Calculated properties

Q: What does HSE06 give for the (101) surface of TaNbC2 [I41/amd] (4.0 Å film)?
A: The calculated band gap is 0.00 eV.

Q: What does OFR2 give for a (010)-oriented surface of F6Ge2Pb [No. 12] (slab thickness = 13.9 Å)?
A: The calculated band gap is 3.48 eV.

Task: estimate the PBEsol result for a (10-10)-oriented surface of Au3Ca2Zn6 [No. 189] (slab thickness = 19.8 Å).
Answer: calculated band gap 0.00 eV

Q: What does TM give for a (001)-oriented surface of BiMg4Pd [No. 15] (slab thickness = 7.9 Å)?
A: The calculated band gap is 0.00 eV.